formula & space group & case & functional & result \\
\hline
matlockite (PbFCl) & P4/nmm & - & r²SCAN & static dielectric constant 44.9 \\
Nb8As3P5 & Cm & - & r²SCAN & shortest distance from Nb to its first shell of neighbours 2.530 Å; longest distance from Nb to its first shell of neighbours 2.636 Å \\
scheelite SrWO4 & I41/a & -1.5% biaxial strain in the (001) plane & r²SCAN & strain normal to the (001) plane 1.311 % \\
Ge3C & C2/m & +1% biaxial strain in the (010) plane & GGA-PBE & volume 17.7 Å³/atom \\
Co-Cu compound Co$_{5}$Cu & P$\bar{3}$m1 & -0.8% biaxial strain in the (0001) plane & WC & density of states within about 0.2 eV of the Fermi level 1.053 states/eV per atom; spin polarisation near the Fermi level -68.57 %; largest spin moment on one atom 1.688 μB \\
Co$_{2}$NiPt$_{2}$CuAl$_{6}$ & Pmm2 & +2.4% uniaxial strain along [001] & GGA-PBEsol & longest distance from Co to its first shell of neighbours 2.545 Å; mean transverse strain -0.751 % \\
ScSbI6 & R3 & - & PBE+D3(BJ) & density 4.961 g/cm³; mean distance to the nearest neighbour 2.901 Å; lattice constant a 7.298 Å; lattice constant c 20.21 Å; mean distance from the Sc site to its 6 nearest neighbours 2.885 Å \\
MoCrO6 & Amm2 & - & r²SCAN & electron effective mass 0.96 m_e \\